{"formula": "H/Si(100)-(2×1) (1 ML, one H per dimer atom)", "case": "F atom (bonded to Si of the surface; one of 2 alike) of reacted XeF2 (split into Xe (with no bond to the surface) and 2 × F (on Si)), surface concentration Γ = 0.85 nm⁻²", "xc": "r2SCAN+rVV10", "remark": "other products may be lower", "adsorbate–substrate bond distance d(F–Si) [Å]": 1.62, "height above the topmost non-hydrogen atom of the adsorbate-free surface [Å]": 0.7}